In-site-doped In2O3 (Ia-3) with [Sc]/([Sc] + [In]) = 1.56% (4.8×10²⁰ cm⁻³), periodic array of neutral dopants, site beside 6 O, at the undoped r2SCAN lattice, a competing form, moved to the site beside 6 O, site symmetry -3 by r2SCAN (remark: not checked against measurements) → energy relative to the preferred form with site symmetry 2 0.05 eV, mean nearest-neighbor distance of Sc 2.142 Å, displacement of Sc from the lattice site 0.00 Å